Relaxed structures from a DFT study of Ni on Ga's site at the As core of the 30° Shockley partial in GaAs (F-43m)

They can include metastable forms and reference structures, such as a clean host or a free molecule. Learned potentials proposed many of the starting structures, and made any amorphous part.

The defect in the dipole's cell (As288Ga287Ni, net moment 3 μB), relaxed in r2SCAN:
576
Lattice="21.4436 -19.6645 0.9696 20.3312 19.6645 -0.8532 0 0 16.0337" pbc="T T T"
As 12.495 9.408 -0.361
Ga 28.735 10.252 -0.286
As 17.195 6.131 -0.184
As 24.156 6.126 -0.152
Ga 19.517 6.94 -0.151
Ga 26.464 6.942 -0.205
As 19.49 9.394 -0.163
As 26.434 9.397 -0.208
Ga 14.83 10.216 -0.233
Ga 21.807 10.206 -0.157
As 14.857 12.677 -0.206
As 21.915 2.852 -0.072
Ga 17.259 3.679 -0.118
Ga 24.221 3.672 -0.098
As 21.808 12.661 -0.122
Ga 17.189 13.489 -0.132
Ga 24.119 13.475 -0.149
As 24.141 15.93 -0.075
Ga 22.026 0.399 0.045
As 17.253 15.944 -0.046
Ga 19.584 16.778 -0.019
As 12.967 -0.466 0.141
Ga 15.213 0.407 0.052
Ga 26.861 -2.858 0.236
Ga 12.962 -2.934 0.288
As 29.294 -6.936 0.401
As 31.643 -3.585 0.394
Ni 10.708 -6.304 0.472
Ga 31.623 -6.066 0.495
As 10.764 -4.004 0.474
As 8.473 -6.977 0.601
Ga 6.106 -2.906 0.72
Ga 34 -2.806 0.861
As 6.143 -0.431 0.86
Ga 3.906 0.442 0.967
As 41.225 -0.423 1.099
Ga 38.936 0.413 1.16
As 4.222 2.884 1.204
As 34.163 -0.364 1.279
Ga 6.585 3.681 1.267
As 6.638 6.14 1.369
Ga 34.488 3.751 1.505
As 34.525 6.193 1.535
Ga 8.982 6.929 1.557
Ga 11.329 10.255 1.617
As 11.426 2.804 1.682
As 32.19 2.996 1.674
As 13.689 6.129 1.721
Ga 29.909 7 1.671
As 29.892 9.439 1.692
As 9.592 -0.647 1.761
Ga 13.742 3.671 1.797
Ga 27.68 3.679 1.849
As 27.623 6.136 1.79
Ga 16.018 6.945 1.805
As 16.002 9.402 1.784
As 22.963 9.388 1.843
Ga 18.327 10.213 1.838
Ga 25.273 10.201 1.804
As 25.267 12.65 1.834
As 18.433 2.856 1.91
As 25.383 2.856 1.91
Ga 20.746 3.67 1.92
As 20.681 6.123 1.861
Ga 22.994 6.935 1.853
As 18.342 12.67 1.875
Ga 20.662 13.487 1.894
As 23.219 -0.42 2.047
As 30.042 -0.408 1.954
Ga 25.52 0.403 2.008
As 20.712 15.943 1.977
Ga 23.028 16.773 1.957
As 16.276 -0.416 2.114
Ga 11.766 0.389 2.074
Ga 18.575 0.407 2.069
As 18.73 -16.788 2.208
Ga 21.042 -15.957 2.175
As 21.041 -3.686 2.189
Ga 16.404 -2.869 2.214
Ga 23.355 -2.871 2.191
As 21.106 -13.502 2.251
Ga 16.497 -12.666 2.312
Ga 23.426 -12.684 2.261
As 16.499 -10.217 2.334
As 23.449 -10.228 2.289
Ga 18.808 -9.405 2.29
Ga 25.774 -9.415 2.332
As 18.785 -6.953 2.272
As 25.766 -6.958 2.306
Ga 14.127 -6.159 2.341
Ga 21.098 -6.138 2.256
As 14.111 -3.706 2.304
As 28.052 -3.679 2.284
Ga 30.373 -2.821 2.32
As 11.807 -6.958 2.409
Ga 28.092 -6.135 2.378
Ga 9.571 -3.044 2.389
Ga 32.17 0.656 2.375
As 30.45 -10.258 2.484
Ga 11.868 -9.405 2.453
As 32.794 -6.934 2.535
Ga 7.246 -6.211 2.596
As 7.258 -3.765 2.667
Ga 7.503 0.402 2.745
Ga 35.136 -6.149 2.757
As 35.191 -3.691 2.843
Ga 37.547 -2.888 2.937
As 2.835 -0.426 2.975
Ga 0.551 0.421 3.036
As 37.79 -0.434 3.147
Ga 35.507 0.369 3.244
As 7.8 2.82 3.259
As 35.616 2.859 3.46
Ga 10.171 3.585 3.609
As 10.165 6.071 3.594
Ga 33.373 7 3.554
As 12.495 9.406 3.649
Ga 31.084 3.849 3.689
As 31.049 6.264 3.679
Ga 12.493 6.931 3.699
Ga 28.739 10.226 3.716
As 14.927 2.853 3.845
As 28.841 2.862 3.841
As 17.191 6.125 3.826
Ga 26.465 6.948 3.8
As 19.492 9.394 3.844
As 26.434 9.399 3.798
Ga 14.828 10.221 3.776
As 14.848 12.684 3.806
As 21.917 2.853 3.934
Ga 17.253 3.671 3.894
Ga 24.22 3.67 3.909
As 24.16 6.124 3.854
Ga 19.513 6.938 3.858
Ga 21.81 10.209 3.851
As 21.821 12.666 3.884
Ga 17.181 13.49 3.882
Ga 24.136 13.487 3.857
As 24.185 15.945 3.929
Ga 22.06 0.402 4.042
Ga 28.913 0.381 3.979
As 17.235 15.946 3.975
Ga 19.564 16.776 3.995
As 19.765 -0.418 4.063
As 26.627 -0.422 4.057
Ga 15.055 0.409 4.088
As 22.185 -16.782 4.173
Ga 17.578 -15.962 4.231
Ga 24.514 -15.953 4.184
As 17.573 -3.689 4.215
As 24.53 -3.692 4.219
Ga 19.876 -2.87 4.184
As 12.732 -0.438 4.198
As 17.638 -13.503 4.298
As 24.584 -13.498 4.269
Ga 19.948 -12.683 4.264
Ga 26.917 -12.687 4.332
As 19.963 -10.226 4.292
Ga 15.344 -9.41 4.349
Ga 22.28 -9.411 4.289
As 15.312 -6.963 4.333
As 22.263 -6.956 4.27
Ga 17.62 -6.14 4.273
Ga 24.584 -6.145 4.294
Ga 12.938 -2.889 4.298
Ga 26.848 -2.866 4.253
As 13.041 -10.225 4.428
As 26.951 -10.225 4.351
As 29.298 -6.933 4.408
As 31.66 -3.583 4.399
Ga 29.285 -9.407 4.46
Ga 10.681 -6.15 4.463
Ga 31.63 -6.066 4.5
As 10.638 -3.671 4.496
As 8.388 -6.992 4.597
Ga 6.175 -2.906 4.718
As 6.419 -0.441 4.816
Ga 34.041 -2.843 4.854
Ga 4.093 0.415 4.937
Ga 32.255 0.651 4.86
As 41.154 -0.424 5.129
Ga 38.866 0.416 5.203
As 4.25 2.872 5.202
As 34.38 -0.429 5.275
Ga 6.599 3.674 5.259
As 6.648 6.136 5.365
Ga 34.508 3.759 5.482
As 34.53 6.202 5.54
As 32.227 2.977 5.638
Ga 8.987 6.93 5.558
Ga 11.329 10.257 5.625
As 11.386 2.785 5.714
As 13.678 6.114 5.734
Ga 29.902 7.006 5.71
As 29.888 9.442 5.714
Ga 13.723 3.65 5.815
Ga 27.67 3.683 5.828
As 27.617 6.138 5.799
Ga 16.01 6.937 5.814
As 15.999 9.395 5.79
Ga 18.327 10.208 5.845
Ga 25.271 10.195 5.813
As 25.261 12.645 5.849
As 30.243 -0.35 5.948
As 18.438 2.857 5.916
As 25.375 2.854 5.919
Ga 20.749 3.67 5.927
As 20.682 6.122 5.868
Ga 22.995 6.934 5.858
As 22.962 9.386 5.851
As 18.346 12.665 5.879
Ga 20.667 13.487 5.897
Ga 18.593 0.407 6.041
Ga 25.482 0.401 6.047
As 20.72 15.943 5.974
Ga 23.037 16.78 5.951
As 16.302 -0.422 6.06
As 23.192 -0.424 6.075
As 18.715 -16.785 6.221
Ga 21.032 -15.955 6.188
As 21.037 -3.687 6.204
Ga 16.408 -2.874 6.21
Ga 23.349 -2.874 6.203
As 21.1 -13.499 6.261
Ga 16.501 -12.664 6.317
Ga 23.42 -12.677 6.271
As 16.5 -10.215 6.346
As 23.449 -10.221 6.297
Ga 18.808 -9.403 6.301
Ga 25.776 -9.408 6.343
As 18.779 -6.951 6.284
As 25.774 -6.949 6.314
Ga 14.157 -6.163 6.344
Ga 21.093 -6.139 6.267
As 14.117 -3.71 6.284
As 28.075 -3.659 6.288
Ga 30.401 -2.783 6.319
Ga 11.626 0.383 6.271
Ga 11.875 -9.443 6.441
As 11.862 -7.004 6.432
Ga 28.104 -6.121 6.384
As 30.451 -10.259 6.489
As 32.791 -6.932 6.546
Ga 7.232 -6.216 6.63
Ga 9.525 -3.013 6.622
As 7.227 -3.776 6.714
Ga 35.131 -6.146 6.777
As 35.176 -3.687 6.879
As 2.873 -0.417 6.914
Ga 7.353 0.433 6.946
Ga 37.527 -2.875 6.958
Ga 0.583 0.421 6.992
As 37.705 -0.415 7.203
As 9.518 -0.618 7.254
Ga 35.41 0.449 7.334
As 7.76 2.852 7.288
As 35.597 2.909 7.481
Ga 10.149 3.604 7.631
As 10.155 6.083 7.605
Ga 33.37 6.996 7.568
Ga 31.085 3.73 7.675
As 31.068 6.182 7.678
Ga 12.49 6.935 7.708
As 12.495 9.409 7.656
Ga 28.725 10.222 7.731
As 28.813 2.885 7.839
As 17.197 6.133 7.833
Ga 26.458 6.936 7.812
As 26.427 9.387 7.808
Ga 14.831 10.217 7.784
As 14.858 12.677 7.811
Ga 28.999 0.44 7.912
As 14.948 2.853 7.852
As 21.913 2.85 7.945
Ga 17.261 3.682 7.898
Ga 24.218 3.669 7.919
As 24.152 6.121 7.865
Ga 19.517 6.941 7.866
As 19.49 9.395 7.853
Ga 21.807 10.206 7.86
As 21.809 12.661 7.895
Ga 17.191 13.489 7.885
Ga 24.12 13.477 7.868
As 24.141 15.931 7.942
As 26.699 -0.41 8.033
As 17.254 15.945 7.971
Ga 19.585 16.778 7.998
As 19.723 -0.416 8.081
Ga 15.214 0.413 8.069
Ga 22.025 0.398 8.062
As 22.193 -16.783 8.172
Ga 17.578 -15.956 8.247
Ga 24.522 -15.956 8.182
As 17.559 -3.685 8.228
As 24.539 -3.685 8.225
Ga 19.864 -2.867 8.194
As 12.969 -0.457 8.158
As 17.635 -13.498 8.31
As 24.588 -13.5 8.268
Ga 19.947 -12.68 8.275
Ga 26.922 -12.696 8.333
As 19.965 -10.224 8.301
Ga 22.282 -9.408 8.299
As 22.266 -6.954 8.277
Ga 17.615 -6.139 8.289
Ga 24.589 -6.14 8.301
Ga 12.988 -2.919 8.305
Ga 26.86 -2.858 8.253
As 13.026 -10.219 8.447
As 26.952 -10.231 8.357
Ga 15.335 -9.41 8.361
As 15.309 -6.959 8.351
As 29.294 -6.936 8.418
As 31.643 -3.584 8.411
Ga 29.284 -9.41 8.467
Ga 10.728 -6.305 8.488
Ga 31.623 -6.066 8.511
As 10.758 -3.897 8.493
As 8.393 -7.009 8.613
Ga 6.104 -2.902 8.736
Ga 34 -2.805 8.877
As 6.142 -0.428 8.876
Ga 3.904 0.442 8.983
As 41.226 -0.423 9.116
Ga 38.936 0.413 9.177
As 4.221 2.885 9.221
As 34.162 -0.363 9.295
Ga 6.582 3.686 9.284
As 6.637 6.144 9.386
Ga 34.487 3.754 9.525
As 34.522 6.198 9.558
Ga 8.982 6.93 9.574
Ga 11.329 10.255 9.634
As 11.428 2.809 9.7
As 32.189 2.997 9.692
As 13.69 6.132 9.738
Ga 29.908 6.997 9.689
As 29.891 9.436 9.713
As 9.585 -0.625 9.781
Ga 13.743 3.675 9.814
As 27.622 6.134 9.807
Ga 16.019 6.947 9.822
As 16.003 9.403 9.802
Ga 25.273 10.2 9.822
As 18.433 2.857 9.927
As 25.382 2.855 9.927
Ga 20.746 3.67 9.937
Ga 27.679 3.678 9.867
As 20.681 6.123 9.878
Ga 22.993 6.935 9.87
As 22.963 9.388 9.86
Ga 18.329 10.214 9.855
As 18.344 12.67 9.892
As 25.268 12.652 9.853
Ga 20.666 13.488 9.912
As 30.042 -0.408 9.971
Ga 25.519 0.402 10.025
As 20.713 15.943 9.995
Ga 23.03 16.774 9.976
As 16.277 -0.416 10.13
As 23.218 -0.421 10.064
Ga 11.767 0.395 10.092
Ga 18.575 0.408 10.086
As 18.73 -16.787 10.225
Ga 21.042 -15.957 10.192
As 21.041 -3.686 10.207
Ga 16.407 -2.869 10.233
Ga 23.354 -2.872 10.208
As 21.105 -13.502 10.267
Ga 16.495 -12.667 10.33
Ga 23.426 -12.684 10.278
As 23.448 -10.228 10.305
Ga 18.808 -9.404 10.308
Ga 25.774 -9.415 10.349
As 18.783 -6.952 10.292
As 25.766 -6.958 10.322
Ga 21.097 -6.138 10.274
As 14.115 -3.705 10.325
As 28.051 -3.679 10.301
Ga 30.373 -2.82 10.337
As 16.499 -10.217 10.353
Ga 14.153 -6.159 10.37
Ga 28.092 -6.135 10.394
Ga 9.56 -3.014 10.427
Ga 32.17 0.656 10.394
As 30.45 -10.258 10.5
Ga 11.876 -9.438 10.486
As 11.861 -6.998 10.519
As 32.794 -6.933 10.552
Ga 7.24 -6.203 10.636
As 7.254 -3.759 10.686
Ga 35.137 -6.148 10.773
Ga 7.497 0.412 10.763
As 35.192 -3.69 10.859
Ga 37.548 -2.888 10.954
As 2.835 -0.425 10.993
Ga 0.551 0.42 11.053
As 37.79 -0.434 11.163
Ga 35.507 0.369 11.26
As 7.797 2.826 11.276
As 35.616 2.859 11.477
Ga 10.171 3.586 11.626
As 10.164 6.072 11.611
Ga 33.374 7.002 11.585
Ga 31.084 3.849 11.707
As 31.049 6.264 11.698
Ga 12.493 6.932 11.716
As 12.495 9.406 11.666
Ga 28.739 10.226 11.74
As 17.191 6.126 11.843
Ga 26.466 6.948 11.817
As 26.434 9.399 11.816
Ga 14.828 10.221 11.793
As 14.848 12.684 11.823
As 14.927 2.854 11.862
As 28.841 2.862 11.859
Ga 17.253 3.672 11.911
Ga 24.22 3.67 11.925
As 24.16 6.124 11.871
Ga 19.514 6.939 11.875
As 19.492 9.394 11.861
Ga 21.811 10.21 11.868
As 21.824 12.667 11.904
Ga 17.181 13.49 11.899
Ga 24.141 13.487 11.877
As 24.187 15.946 11.948
Ga 28.913 0.381 11.996
As 21.917 2.853 11.95
As 17.236 15.945 11.991
Ga 19.564 16.775 12.012
As 19.766 -0.418 12.08
As 26.627 -0.422 12.074
Ga 15.055 0.409 12.103
Ga 22.061 0.402 12.059
As 22.185 -16.782 12.19
Ga 17.578 -15.962 12.248
Ga 24.514 -15.953 12.202
As 17.575 -3.689 12.234
As 24.53 -3.693 12.236
Ga 19.877 -2.869 12.202
As 12.732 -0.438 12.214
As 17.638 -13.503 12.316
As 24.584 -13.498 12.285
Ga 19.948 -12.683 12.281
Ga 26.917 -12.687 12.35
As 19.964 -10.226 12.309
Ga 22.28 -9.411 12.306
As 22.263 -6.956 12.287
Ga 17.624 -6.14 12.3
Ga 24.585 -6.146 12.311
Ga 12.939 -2.888 12.319
Ga 26.848 -2.866 12.27
As 26.95 -10.224 12.368
Ga 15.345 -9.408 12.37
As 15.318 -6.962 12.362
As 29.298 -6.933 12.425
As 31.66 -3.583 12.416
As 13.042 -10.223 12.467
Ga 29.285 -9.407 12.477
Ga 10.685 -6.15 12.533
Ga 31.629 -6.065 12.517
As 10.639 -3.67 12.519
As 8.39 -6.991 12.627
Ga 6.177 -2.906 12.741
As 6.419 -0.441 12.834
Ga 34.041 -2.843 12.87
Ga 32.256 0.651 12.877
Ga 4.093 0.415 12.956
As 41.154 -0.424 13.146
Ga 38.866 0.416 13.22
As 4.25 2.872 13.219
As 34.38 -0.429 13.291
Ga 6.599 3.673 13.279
As 6.648 6.135 13.383
Ga 34.51 3.756 13.501
As 34.533 6.197 13.562
Ga 8.987 6.93 13.575
Ga 11.329 10.257 13.642
As 11.385 2.782 13.731
As 32.228 2.976 13.655
Ga 29.904 7.011 13.728
As 29.892 9.448 13.735
Ga 13.722 3.648 13.831
Ga 27.671 3.685 13.845
As 13.677 6.112 13.751
As 27.619 6.141 13.816
Ga 16.009 6.935 13.83
As 15.998 9.395 13.807
Ga 25.273 10.197 13.832
As 18.438 2.857 13.933
As 25.376 2.856 13.936
Ga 20.75 3.67 13.944
As 20.683 6.123 13.885
Ga 22.996 6.934 13.875
As 22.963 9.387 13.868
Ga 18.326 10.208 13.862
As 25.268 12.645 13.872
As 18.345 12.664 13.896
Ga 20.666 13.486 13.914
As 30.243 -0.351 13.965
As 20.72 15.942 13.992
Ga 23.037 16.779 13.97
As 16.302 -0.422 14.076
As 23.192 -0.423 14.092
Ga 18.593 0.407 14.057
Ga 25.483 0.402 14.064
As 18.716 -16.785 14.238
Ga 21.032 -15.955 14.204
As 21.038 -3.687 14.221
Ga 16.407 -2.874 14.227
Ga 23.35 -2.873 14.221
As 21.101 -13.499 14.278
Ga 16.503 -12.663 14.335
Ga 23.421 -12.677 14.288
As 23.449 -10.221 14.314
Ga 18.809 -9.404 14.319
As 18.784 -6.952 14.305
As 25.775 -6.949 14.331
Ga 21.097 -6.14 14.286
As 14.114 -3.711 14.305
As 28.075 -3.659 14.305
Ga 30.401 -2.784 14.336
Ga 11.625 0.378 14.289
As 16.501 -10.214 14.366
Ga 25.776 -9.408 14.36
Ga 14.133 -6.166 14.367
Ga 28.104 -6.121 14.401
As 30.451 -10.259 14.507
Ga 11.869 -9.4 14.475
As 11.821 -6.955 14.545
As 32.79 -6.932 14.563
Ga 7.249 -6.221 14.671
As 7.232 -3.78 14.735
Ga 9.54 -3.038 14.658
Ga 35.131 -6.146 14.793
As 35.176 -3.687 14.895
As 2.873 -0.418 14.932
Ga 37.527 -2.876 14.975
Ga 0.583 0.421 15.009
Ga 7.359 0.422 14.964
As 37.707 -0.417 15.219
As 9.523 -0.638 15.271
As 7.763 2.845 15.305
Ga 35.411 0.446 15.351
As 35.6 2.905 15.497
Ga 10.149 3.603 15.648
As 10.155 6.082 15.622
Ga 33.37 7 15.584
Ga 31.085 3.731 15.692
As 31.069 6.183 15.694
Ga 12.489 6.934 15.725
Ga 29 0.441 15.929
As 14.945 2.848 15.868
As 28.814 2.885 15.856
As 26.7 -0.41 16.05
As 19.724 -0.416 16.098
As 22.193 -16.783 16.189
Ga 24.522 -15.956 16.199
As 17.558 -3.685 16.244
As 24.54 -3.685 16.242
Ga 19.864 -2.867 16.211
Ga 17.579 -15.957 16.264
As 17.637 -13.499 16.327
As 24.588 -13.5 16.285
Ga 19.948 -12.681 16.292
As 19.967 -10.225 16.318
Ga 22.283 -9.409 16.316
As 22.27 -6.954 16.295
Ga 17.613 -6.139 16.306
Ga 24.591 -6.14 16.318
Ga 26.922 -12.697 16.351
As 26.952 -10.232 16.374
Ga 15.332 -9.406 16.378
As 15.304 -6.955 16.367
As 13.024 -10.215 16.464
Ga 29.284 -9.411 16.484
